Computed values

| Compound | Symmetry | System | Method | Remark | Result |
|---|---|---|---|---|---|
| Ir₃Ni(112̄0) surface | P6̄m2 | 6.7 Å film | HSE06 | doubtful: it includes the strain energy of another functional's geometry | specific surface energy 2.92 J m⁻² |
| CdHgSe₂(010) surface | Cm | 4.3 Å film | HSE06 | - | CBM depth below vacuum 3.78 eV |
| Pt₅Ni₄Cu(110) surface | P4/mmm | 5.7 Å film | PBEsol | - | density of electronic states g(E) within roughly 0.2 eV on either side of the Fermi level 1.668 states/eV per atom; electron spin polarization in an energy window around EF -40.91 %; maximum atom-resolved spin moment 0.852 μB |
| GeSi9C2 | Pmm2 | neutral Si vacancy (site 9 of 9), 48-atom cell | GFN1-xTB (tight binding) | - | density of electronic states g(E) within roughly 0.4 eV on either side of the Fermi level 0.160 states/eV per atom |
| Nb10CuRh | C2/m | - | HISS+SOC | - | cell volume per atom 17.0 A^3/atom |
| Ca₂MgWN₄(010) surface | Pmn2₁ | 12.8 Å film | SCAN | - | calculated smallest direct gap 1.947 eV |
| CrPt₅As | P4/mmm | neutral Cr vacancy defect, 28-atom cell | HLE17 | - | density of electronic states g(E) within roughly 0.4 eV on either side of the Fermi level 0.739 states/eV per atom; electron spin polarization in an energy window around EF 40.79 %; total spin magnetic moment of the cell 11.17 μB; maximum atom-resolved spin moment 3.820 μB |
| UOs₂Si₂ | Fmmm | As replacing Si, 1 in 16 | OFR2 | - | density of electronic states g(E) within roughly 0.4 eV on either side of the Fermi level 0.710 states/eV per atom; total spin magnetic moment of the cell 0.006 μB; maximum atom-resolved spin moment 1.910 μB |
| Zr₃TiAs₄(112̄0) surface | P3m1 | 5.6 Å film | r²SCAN | - | specific surface energy 1.50 J m⁻² |
| Nb₃V₂W₃ | Cmmm | - | HISS | - | cell volume per atom 15.9 A^3/atom |
| RbAg2Cl3 | Immm | (100) surface, 8.5 Å film | SCAN+rVV10 | doubtful: it includes the strain energy of another functional's geometry | specific surface energy 0.35 J m⁻² |
| VNbO₄ | P2/c | F replacing O (next to 2 Nb and 1 V), 1 in 16 | r2SCAN+rVV10 | - | total spin magnetic moment of the cell 9 μB; maximum atom-resolved spin moment 2.006 μB |
| PdSnF₆ | R3̄ | vanadium replacing Sn, 1 in 4 | r²SCAN | doubtful | density of electronic states g(E) within roughly 0.4 eV on either side of the Fermi level 0.088 states/eV per atom; electron spin polarization in an energy window around EF -99.93 %; maximum atom-resolved spin moment 1.542 μB |
| Ta₃V₃RhNi | R3 | - | r²SCAN | - | transverse sound velocity vt of the polycrystalline aggregate 2.915 km/s; elastic-constant Debye temperature TD 394.8 K |
| TiCuGeSi(101) surface | P4/nmm | 10.0 Å film | PBEsol | - | calculated bandgap 0.00 eV |
| HfAs | R3m | Zr replacing Hf (site 2 of 2), 1 in 14 | PBEsol | - | density of electronic states g(E) within roughly 0.4 eV on either side of the Fermi level 0.281 states/eV per atom |
| Np2NSb | R-3m | (11-20) surface, 6.7 Å film | PBEsol+SOC | - | E_vac − EF 3.25 eV |
| Cu2In2Sb | C2/m | - | r²SCAN | - | density of electronic states g(E) within roughly 0.4 eV on either side of the Fermi level 0.367 states/eV per atom |
| TaTiNb2Zn12 | I4/mmm | - | BEEF-vdW | doubtful: it includes the strain energy of another functional's geometry | mixing energy relative to TaNbZn₆ and TiNbZn₆ in the P4/mmm structure -3.415 meV/atom |
| Sc3Pd2PtSn3 | P-6 | - | r²SCAN | - | cell volume per atom 19.5 A^3/atom |
| Mo3VS5Se3 | Pm | neutral V-on-Se antisite (site 2 of 3), 24-atom cell | rVV10 | - | density of electronic states g(E) within roughly 0.4 eV on either side of the Fermi level 0.245 states/eV per atom; electron spin polarization in an energy window around EF 3.46 %; total spin magnetic moment of the cell 0.784 μB; maximum atom-resolved spin moment 0.522 μB |
| TlInTiF6 | Cm | (010) surface, 6.0 Å film | PBEsol | - | CBM depth below vacuum 3.49 eV |
| Cr₂Rh₃Zn(101) surface | P4/mmm | 8.5 Å film | vdW-DF-C09 | - | density of electronic states g(E) within roughly 0.2 eV on either side of the Fermi level 1.243 states/eV per atom; electron spin polarization in an energy window around EF 57.39 %; maximum atom-resolved spin moment 3.683 μB |
| C15 NbCr₂ | Fd3̄m | Hf replacing Nb, 1 in 8 | HSE06 | - | density of electronic states g(E) within roughly 0.4 eV on either side of the Fermi level 0.593 states/eV per atom |
| GaAlBi2 | R3m | (11-20) surface, 4.5 Å film | r²SCAN | - | calculated bandgap 1.05 eV |
| NiPt₇Al₄ | Pm | - | r²SCAN | - | bulk elastic modulus 219 GPa |
| BaAuAgGe₂(100) surface | I4̄m2 | 9.1 Å film | r²SCAN | - | E_vac − EF 3.66 eV |
| ZnBi2F8 | C2/m | (010) surface, 11.0 Å film | r²SCAN | - | ionization potential 7.81 eV |
| SbFeO₂F₂ | C2/c | - | optPBE-vdW | - | calculated maximum gap around the Fermi energy 0.590 eV; calculated HOMO-LUMO gap 0.590 eV |
| C14 Laves phase ScTc2 | P63/mmc | Zr substituting for Sc, 1 in 12 | HSE03 | - | density of electronic states g(E) within roughly 0.4 eV on either side of the Fermi level 0.677 states/eV per atom |
| SrCu₇O₁₂ | Im3̄ | - | PBEsol | - | density of electronic states g(E) within roughly 0.4 eV on either side of the Fermi level 0.594 states/eV per atom |
| ScZr4Co5 | P4/mmm | - | MACE-MPA-0 (machine-learned potential) | without LO-TO splitting | highest phonon wavenumber at q = 0 (without LO–TO splitting) 223 cm^-1 |